Simulation summary

- V_O filled by two H in amorphous In-Ga-O, In:Ga = 1:5, no. of sampled sites that can trap electrons: 8, Fermi level position: CBM: DD-PBE0 (remark: a learned potential made the glass; not checked against measurements) proportion of sites with a stable charge of 0 100 %